## clean TiN(100) surface after addition of 8.4 O/nm², recoil ejection of TiO4 from the surface, kick along the outward normal to the group TiO4 as a whole with ligands that it shared with its neighbours, which has 1 Ti-N and 4 O-Ti bonds to the surface and whose Ti lies 0.25 Å below the highest atom, 0.71 nm² cell at 0 K, one trajectory after a recoil of 29.64 eV
r²SCAN molecular dynamics results
largest displacement in the slab (as the TiO4 comes clear): 0.75 Å

## H-passivated Si(110) (initially one H per top-layer Si) with HCl added at a coverage of 1.6 nm⁻², recoil ejection of SiHCl2 from the surface, kick along the outward normal to the group SiHCl2 as a whole, which has 1 Si-Si bond to the surface and whose Si lies 1.09 Å below the highest atom, 1.25 nm² cell at 0 K, one trajectory after a recoil of 4.212 eV
r²SCAN molecular dynamics results
largest displacement in the slab (as the SiHCl2 comes clear): 0.33 Å